DFT results

a two-atom system of uncharged La and Lu in free space (lowest state identified, spin-unrestricted SCF) was studied in scalar-relativistic r²SCAN (remark: spin-contaminated, so the true ground state's may differ), where its N_α − N_β at R = 0.6 Å equals 0.00 and its N_α − N_β at R = 0.7 Å equals 0.00.

A surface N atom (bonded to 3 Al, and to C of the adsorbate; 0.2 Å above the adsorbate-free surface's top heavy atom) beside intact adsorbed acetylacetone (enol) on clean AlN(101̄0) surface (adsorption density 1.08 nm⁻²) was studied in r²SCAN+rVV10 (remark: at best metastable, as a reacted form is lower), where its smallest bond length d(N–Al) equals 1.93 Å, its max. N-Al bond distance equals 1.98 Å and its bond length between surface N and adsorbate C equals 1.46 Å.

Within r²SCAN+rVV10//rev-vdW-DF2, CH₃OH(ads) → CH₂OH(ads) + H(ads) on the Pt(111) surface (remark: the same calculation in rev-vdW-DF2 missed its lab check) is found to have an activation barrier relative to the adsorbed reactant of 0.63 eV and an apparent activation energy relative to the gas-phase reactant of -0.11 eV.

gaseous ZrS (name: zirconium monosulfide) was studied in ωB97M-V without VV10//ωB97X-D3(BJ) (remark: a ground state's spin is unsure; spin-contaminated), where its dipole moment equals 4.78 D.

the reaction CHCHCHCO* + O* → CCHCHCO* + OH* on Ru(0001) was studied in RPBE//rev-vdW-DF2, where its transition-state energy relative to the separately adsorbed reactants equals 1.47 eV.

Within PBEsol ΔSCF on r²SCAN geometries, Ir on Hf's site in monoclinic HfO2 [P21/c] (charge -3, atom: Ir with 4 O at 2.01 to 2.08 Å and 1 Hf at 2.66 Å, part of the defect) (remark: such values missed their lab check, which had only other elements; the frozen core may make Ir's shifts too large) is found to have an Ir 4f core-level binding energy shift relative to substitutional Ir on the Hf site in charge state -1 of -2.31 eV.

An H atom (neighbours Zn at 1.79 Å (which has 5 O); nearest O at 2.39 and 2.60 Å) with the most spin in its sphere at interstitial H (charge 0; as H on metal; nearest metals Zn at 1.8 Å, Ga at 2.8 Å, Zn at 2.9 Å, Zn at 3.0 Å and Zn at 3.2 Å) in a-In–Ga–Zn–O with cation ratio In:Ga:Zn = 1:3:6 was studied in DFT (r2SCAN) (remark: a learned potential made the glass; the structure isn't a minimum in HSE06; this form is never the stable one in HSE06), where its atomic s spin population ρ_s in the PAW sphere equals 0.298 electrons.

A single Si self-diffusion hop by the vacancy mechanism in lutetium monosilicide (LuSi) [Cmcm] (d = 4.13 Å, Δ(x, y, z) = (-1, 0, 0) in fractional coordinates) was studied in LAK + a wind-force scattering model (remark: the same calculation in r2SCAN missed its lab check; its sign is often wrong in transition metals), where its electron-wind coefficient K = Z*_wind ρ for current along the jump (negative for a push along the electron flow) equals -226 micro-ohm cm.